DFT results

* GaAl₃P₄ [Amm2]: MVS reciprocal of the direction-averaged inverse hole effective mass 0.353 m_e
* Nb₄W₂CoAl [R3̄m]: PBEsol+DMFT theoretical VBM–CBM gap 0.00 eV